Computed values

formula & symmetry & case & theory & result \\
\hline
MnSnO4 & Cmmm & - & revPBE & maximum local spin moment 2.582 μB \\
NiAs-type MnSe & P63/mmc & +1% uniaxial strain along [1-100] & GGA-PBE & maximum local spin moment 4.060 μB; energy relative to the unstrained structure 0.400 meV atom⁻¹; axial stress under uniaxial loading (tensile positive) 0.741 GPa \\
CaV4O9 & P4/n & - & PBE+U & maximum local spin moment 1.070 μB \\
barium monoferrite (BaFe2S4) & - & uniaxially strained by +1% along [100] & LDA & maximum local spin moment 2.544 μB \\
Zr5Ni3B & P63/mcm & - & GGA-PBE & maximum local spin moment 0.000 μB \\
Mn5Ga2C3 & R3m & - & GGA-PBE & maximum local spin moment 2.210 μB \\
Cd4Mn2Se3Te3 & Pm & (001)-plane biaxial strain: -2.4% & GGA-PBE & maximum local spin moment 4.298 μB; energy relative to the unstrained structure 8.430 meV atom⁻¹; mean in-plane normal stress in the tension-positive convention -1.792 GPa \\
PbBiFeTiO6 & Imm2 & (100)-plane biaxial strain: -1.5% & LDA & maximum local spin moment 4.010 μB \\